Within r2SCAN, SrCaCuAu (Amm2) (remark: metallic, and in good metals electrons carry most of the heat) is found to have a κ_e (Wiedemann–Franz, 300 K) of 44 W/(m·K), a B/G of 2.16, a longitudinal sound velocity of 3.29 km s⁻¹, a transverse wave speed c_T of 1.76 km s⁻¹, a v_m of 1.97 km s⁻¹, a Debye temperature of 196 K and a minimum phonon thermal conductivity of 0.42 W/(m·K).

Within r2SCAN, TiNb3B4 (Pmm2) (remark: metallic, and in good metals electrons carry most of the heat) is found to have a κ_e (Wiedemann–Franz, 300 K) of 50 W/(m·K), a B/G of 1.26, a longitudinal sound velocity of 8.82 km s⁻¹, a transverse wave speed c_T of 5.48 km s⁻¹, a v_m of 6.04 km s⁻¹, a Debye temperature of 803 K and a minimum phonon thermal conductivity of 2.2 W/(m·K).

RhZn (Pm-3m) was studied in r2SCAN (remark: metallic, and in good metals electrons carry most of the heat), where its κ_e (Wiedemann–Franz, 300 K) equals 160 W/(m·K), its B/G equals 2.35, its longitudinal sound velocity equals 5.41 km s⁻¹, its transverse wave speed c_T equals 2.82 km s⁻¹, its v_m equals 3.16 km s⁻¹, its Debye temperature equals 397 K and its minimum phonon thermal conductivity equals 1.1 W/(m·K).

CaRhCu (Imma) was studied in r2SCAN (remark: metallic, and in good metals electrons carry most of the heat), where its κ_e (Wiedemann–Franz, 300 K) equals 24 W/(m·K), its B/G equals 2.49, its longitudinal sound velocity equals 4.91 km s⁻¹, its transverse wave speed c_T equals 2.51 km s⁻¹, its v_m equals 2.81 km s⁻¹, its Debye temperature equals 326 K and its minimum phonon thermal conductivity equals 0.84 W/(m·K).

Within r2SCAN, Sr2Pt3Sn (R-3m) (remark: metallic, and in good metals electrons carry most of the heat) is found to have a κ_e (Wiedemann–Franz, 300 K) of 36 W/(m·K), a B/G of 2.64, a longitudinal sound velocity of 3.74 km s⁻¹, a transverse wave speed c_T of 1.88 km s⁻¹, a v_m of 2.10 km s⁻¹, a Debye temperature of 225 K and a minimum phonon thermal conductivity of 0.54 W/(m·K).

SmPtP (P-6m2) was studied in r2SCAN (remark: metallic, and in good metals electrons carry most of the heat), where its κ_e (Wiedemann–Franz, 300 K) equals 20 W/(m·K), its B/G equals 2.51, its longitudinal sound velocity equals 4.42 km s⁻¹, its transverse wave speed c_T equals 2.25 km s⁻¹, its v_m equals 2.52 km s⁻¹, its Debye temperature equals 278 K and its minimum phonon thermal conductivity equals 0.68 W/(m·K).

RhPdIn2 (P4/mmm) was studied in r2SCAN (remark: metallic, and in good metals electrons carry most of the heat), where its κ_e (Wiedemann–Franz, 300 K) equals 50 W/(m·K), its B/G equals 4.69, its longitudinal sound velocity equals 4.26 km s⁻¹, its transverse wave speed c_T equals 1.73 km s⁻¹, its v_m equals 1.96 km s⁻¹, its Debye temperature equals 228 K and its minimum phonon thermal conductivity equals 0.65 W/(m·K).

CaZnGe (P-6m2) was studied in r2SCAN (remark: metallic, and in good metals electrons carry most of the heat), where its κ_e (Wiedemann–Franz, 300 K) equals 6.2 W/(m·K), its B/G equals 1.37, its longitudinal sound velocity equals 4.97 km s⁻¹, its transverse wave speed c_T equals 3.02 km s⁻¹, its v_m equals 3.33 km s⁻¹, its Debye temperature equals 355 K and its minimum phonon thermal conductivity equals 0.78 W/(m·K).